DFT results

Within transition-state theory on HSE06-D3(BJ)//r²SCAN+rVV10, the reaction BH3(g) → BH2* + H* (dissociative adsorption) at the two atoms of one dimer (bare Ge and bare Ge) on clean Si(001)-2×1 capped by two atomic layers of Ge (2.36 nm² cell) (remark: r2SCAN+rVV10 missed its lab check on barriers) is found to have a common logarithm of the rate constant in s⁻¹ for the adsorbed reactant to cross the barrier at 400 °C of 12.2.

Within transition-state theory on HSE06-D3(BJ)//r²SCAN+rVV10 with a ωB97M-V cluster correction, the reaction AlCl3(g) → AlCl2* + Cl* (dissociative adsorption) at two bonded surface atoms (bare Si and bare Si) on otherwise H-covered Si(110) (1.25 nm² cell) (remark: r2SCAN+rVV10 missed its lab check on barriers; a higher saddle may lie on the way; the saddle covers only a later part of the step) is found to have a log k (base 10, s⁻¹) relative to the beginning of the reaction pathway, T = 1000 °C of 12.5.

Within transition-state theory on rev-vdW-DF2//r²SCAN+rVV10, the etch step (*O)2SiF2 + HF(g) + HF(g) → (*O)SiF3 + *OH + HF(g) (HF breaking the Si-O back bond, with a second HF as the proton's relay) on low-quartz SiO2 (0001) surface capped with F at 9.7 atoms per nm² (1.44 nm² cell) (remark: r2SCAN+rVV10 missed its lab check on barriers) is found to have a log10 of the rate constant in s⁻¹ for passage from the adsorbed state through the TS at 25 °C of -3.0, a log10 of the rate constant in s⁻¹ for passage from the adsorbed state through the TS at 250 °C of 2.5 and a log10 of the rate constant in s⁻¹ for passage from the adsorbed state through the TS at 600 °C of 5.4.

The etch step CH2F2(g) → CH2F (on 1 N) + F (on 1 Si) (CH2F2 breaking its C-F bond) on bare β-Si3N4(0001) (1.50 nm² cell) was studied in transition-state theory on rev-vdW-DF2//r²SCAN+rVV10 (remark: not checked against measurements; the surface is metastable, as it has a lower form), where its log10 of the rate constant in s⁻¹ for passage from the adsorbed state through the TS at 25 °C equals 10.4, its log10 of the rate constant in s⁻¹ for passage from the adsorbed state through the TS at 250 °C equals 11.4 and its log10 of the rate constant in s⁻¹ for passage from the adsorbed state through the TS at 600 °C equals 12.0.